Calculated properties

Ba2BiTaO6 (space group C2/m), +1.5% uniaxial strain along [001], other dimensions held by r2SCAN -> median of the energy distribution of optical transitions 6.928 eV, energy relative to the unstrained structure 2.296 meV per atom, tension-positive uniaxial stress 3.469 GPa
InBiSb2S3Te3 (space group Pm) by r2SCAN -> median of the energy distribution of optical transitions 2.413 eV